[HSE06 (partly with r2SCAN force constants) + T-matrix and Boltzmann transport] ZnO, Sn substitutional on Zn (Sn_Zn), defects of charge +2 at 1×10²⁰ cm⁻³, no scattering by free electrons or holes, mean over crystal directions (remark: the same calculation in r2SCAN missed its lab check on dopants that give free carriers; the defect's scattering is probably a little low; the change in the bonds probably reaches beyond the atoms calculated): reduction of the lattice thermal conductivity at 300 K = 30 %, added thermal resistivity at 300 K = 8.0 m K/kW
[RPBE] diffusion of the interstitial H along the Σ5 (210)[001] symmetric tilt grain boundary in L12 Al3Sc (remark: not checked against measurements): segregation energy from the same defect in bulk Al3Sc (negative if bound) = -0.45 eV
[DFT-r2SCAN] the Σ3 (55-1)/(117)[1-10] asymmetric tilt grain boundary in fluorite CoSi2 (remark: may depend on the cell's size): shortest Co-Co distance = 2.48 Å, shortest Co-Si distance = 2.14 Å, shortest Si-Si distance = 2.49 Å
[DFT-PBEsol] polar orthorhombic (Pca21) HfO2 with La on 6.25% of the cation sites and Ta on 6.25% of the cation sites, stress-free, one quasi-random Hf28La2Ta2O64 cell, uniform polarization reversal through the tetragonal structure (remark: not checked against measurements): switching barrier = 54.6 meV per formula unit, energy of the reversed state relative to the start, with the dopants left in place = -5.7 meV per formula unit, spontaneous polarization (half the charge switched along c) = 52.2 μC/cm²
[PBE0-D3(BJ)//ωB97X-D3(BJ)] the gas-phase addition Nb((CH3)3CN)(N(CH3)2)3 + H2 → NbH((CH3)3CNH)(N(CH3)2)3 (remark: not checked against measurements): activation enthalpy at 298 K (from separated reactants, singlet path) = 116.8 kJ/mol
[RPBE//rev-vdW-DF2] elementary step CH3OH* → CH3O* + H* at the Co/Si-terminated (100) surface of CoSi: activation barrier from the adsorbed reactant = 0.89 eV, energy of the transition state relative to the gas-phase reactant = 0.62 eV
[DFT-HSE06] α-Al2O3 in R-3c, no. 167, Ca substitutional on Al (Ca_Al), total magnetization (μB): 1 for q = 0, 0 for q = -1: mass-weighted displacement ΔQ between the charge states (0/-1) = 1.68 amu^½ Å, largest displacement of an atom between the charge states (0/-1) = 0.16 Å
[RPBE] Co dopant at the fcc-Cu Σ19[1-10](331) STGB, solute coverage of one atom per 1.11 nm² (remark: only its sign in r2SCAN was checked against measurements): Rice-Wang change in the work of separation per solute atom (negative if embrittling) (solute at its most stable site on either fracture surface) = 0.00 eV
[ωB97M-V/SMD//B3LYP-D4 with 12 explicit outer waters] the aqueous equilibrium [Ga(H2O)6]³⁺ + N2H4 ⇌ [Ga(N2H5)(OH)(H2O)4]³⁺ + H2O, ligand, in any protonation state: hydrazine (remark: this method missed its lab check; the method's mean absolute error on like measurements is 1.8 log units): log10 of the binding constant at 25 °C = 0.7, standard Gibbs energy of reaction at 25 °C = -3.7 kJ/mol
[r2SCAN + Boltzmann transport with a constant mean free path] In5IrLa in P4/mmm, no. 123, geometry optimized at the r²SCAN level (remark: not checked against measurements): transverse orbital magnetoresistance Δρ/ρ (averaged over three axes, with field times mean free path at 100 T nm) = 2.2 %, transverse orbital magnetoresistance Δρ/ρ (averaged over three axes, with field times mean free path at 1000 T nm) = 48 %, longitudinal orbital magnetoresistance Δρ/ρ (averaged over three axes, with field times mean free path at 100 T nm) = 0.62 %, longitudinal orbital magnetoresistance Δρ/ρ (averaged over three axes, with field times mean free path at 1000 T nm) = 12 %
[rev-vdW-DF2 on r2SCAN+rVV10 geometries] amorphous carbon-doped silicon oxide (SiCOH) with a methyl/Si molar ratio of unity (represented by Si22C22O33H66), reaction Si-CH3 + HCl → Si-Cl + CH4 of one molecule with one Si-CH3 bond, 1.85 Å bond selected for a low-energy activated complex, first shell of 2 O and 2 C for the attacked Si, 3 H and 1 Si for the leaving C, Si–C–neighbor angles 111°, 111°, 113° (remark: the same calculation in r2SCAN+rVV10 missed its lab check on reaction energies; the glass is a bond-switching model): reaction energy (from the free gas and the empty glass, with the by-product removed to the gas, negative if favourable) = -1.09 eV
[optB88-vdW//rev-vdW-DF2] HI adsorbed on Al-terminated RuAl(100) (remark: the same calculation in rev-vdW-DF2 missed its lab check): adsorption energy (negative if bound) = -0.40 eV
[r2SCAN + transition-state theory with a kT/h prefactor] near-interface Si dangling-bond defect (two Ge neighbors, one O neighbor) in HfO2/SiO2/strained Si0.75Ge0.25(001) (lattice-matched in plane to Si), 0.4 Å into the Si0.75Ge0.25 from interface 4, the lower (001) face of Si0.75Ge0.25 against SiO2, total charge -1, reaction: Si-H + H in a bond of the channel → bare Si + H2 (remark: one path at one site in one model; the bonds that change differ from those named; an end point may not be fully relaxed; the same calculation in HSE06 missed its lab check): log10 of the zero-point-corrected forward rate per second (at 125 °C) = -3.6, log10 of the zero-point-corrected forward rate per second (at 400 °C) = 3.4
[ωB97M-V/C-PCM//B3LYP-D4] reaction in which H3PO4 cleaves the B–O bond of the borosilicate glass model fragment B(OH)2-OSi(OH)3 in an aqueous medium, 1 M etchant, 3 more waters treated explicitly, associative channel, distinct from the lowest-lying path found (remark: this method missed its lab check): Gibbs energy barrier at 25 °C (largest rise from the reactants or any minimum reached first) = 48.2 kJ/mol
[TASK on r2SCAN+rVV10 geometries] shorted MIM capacitor with a wurtzite Al0.67Sc0.33N(0001) dielectric and Pt(111) electrodes, 8 cation planes thick, ordered alloy with zigzag chains of the rarer cation, fcc Pt strained to fit the film, abrupt single-domain model, with 1/3 N removed and 1/3 O added for each outermost cation at its top interface, polarized away from the top interface (remark: not checked against measurements): out-of-plane electric field in the film (negative if it opposes the polarization) = 1.2 MV/cm
[DFT-r2SCAN] interstitial fluorine in amorphous InGaZnO4 quenched at 270 K/ps, Fermi level at the conduction band edge, relative to ½F2 (remark: a learned potential made the glass; not checked against measurements): standard deviation over sites of the formation energy (charge -1) = 0.24 eV
[transition-state theory on HSE06-D3(BJ)//r2SCAN+rVV10 with a ωB97M-V cluster correction] OH/H-terminated Si0.5Ge0.5(100) (OH on Si and H on Ge in each dimer, alternating sides of the row), etch step (*Ge)(*GeH)(*Si)Si(OH) + HF(g) + H2O(g) → (*GeH)(*Si)SiF(OH) + *GeH + H2O(g) (HF breaking the Si-Ge back bond, with H2O as the proton's relay), reacting Si initially bonded to O (1.66 Å), Si (2.36 Å), Ge (2.39 Å) and Ge (2.47 Å), breaking the 2.39 Å bond, cell area 1.22 nm² (remark: r2SCAN+rVV10 missed its lab check on barriers; one random arrangement of the alloy): log10 of the rate constant of crossing the barrier in s⁻¹ (from the adsorbed state, 25 °C) = -22.1, log10 of the rate constant of crossing the barrier in s⁻¹ (from the adsorbed state, 250 °C) = -7.2, log10 of the rate constant of crossing the barrier in s⁻¹ (from the adsorbed state, 600 °C) = 0.7
[LAK ΔSCF on r2SCAN geometries] a-In-Ga-O (cation ratio In:Ga = 3:1), Ga atom (neighbours O at 1.83, 1.87, 1.89, 1.89 and 2.21 Å; nearest metal In at 2.82 Å), defect-free, melt-quenched sample 4 (remark: not checked against measurements; a learned potential made the glass): core-level Ga 2p binding-energy shift (relative to its element's mean in the defect-free film) = 0.05 eV
[DFT (LDA)] antipolar Pbca-Hf0.5Zr0.5O2 with 12.5% of the host cations replaced by bismuth and 3.12% of the oxygen sites left vacant to compensate, fully relaxed, single Hf14Zr14Bi4O62 SQS (remark: not checked against measurements): energy relative to the polar Pca21 phase = -4.9 meV per formula unit
[r2SCAN+rVV10//rev-vdW-DF2] the reaction CF3C(O)O* → CF3CO* + O* on Ru(0001) (remark: not checked against measurements): reaction energy (each species adsorbed separately) = -0.51 eV
[a collision-limit estimate on CCSD(T)//PBE0-D3(BJ)] gas-phase reaction Cd(NEtMe)2 → Cd(NEtMe) + NEtMe (remark: not checked against measurements; the program warned about an electronic state): log10 of an upper bound on the high-pressure rate constant in s⁻¹ (200 °C) = -12.0, log10 of an upper bound on the high-pressure rate constant in s⁻¹ (300 °C) = -6.3, log10 of an upper bound on the high-pressure rate constant in s⁻¹ (400 °C) = -2.3
[ωB97M-V/SMD//B3LYP-D4] intermediate in the aqueous cleavage of the Ge-Ge bond of GeH(SiH3)2-GeH3 (a cluster model of SiGe) by F⁻, 3 further explicit waters, etchant at 1 mol/L, direct path with no adduct; at this point: with the bond broken and a new group on the center: intrinsic atomic orbital charge on the central Ge = 0.51 e, intrinsic atomic orbital charge on the leaving Ge = -0.38 e
[DD-RSH-CAM] alpha-Ga2O3 in R-3c, Fe on Ga's site (remark: a further charge may be stable; this method missed its lab check): lowest stable charge = -1 e
[a mean-field microkinetic model on r2SCAN+rVV10//rev-vdW-DF2 (worse than guessing on published processes)] iridium thermal ALD on Ir(111), precursor Ir(CH2CHCH2)3, second reactant CH3CH2I, third reactant H2, doses: 10 Pa for 2 s then 100 Pa for 10 s then 100 Pa for 10 s, with 5 s purges (remark: this model missed its lab check; the precursor already loosens a ligand as it lands; the model has no sink for the precursor's carbon, so any that stays limits growth; self-limited growth): net Ir growth per cycle (100 °C) = 0.50 atoms/nm², net Ir growth per cycle (200 °C) = 1.7 atoms/nm², net Ir growth per cycle (300 °C) = 2.4 atoms/nm²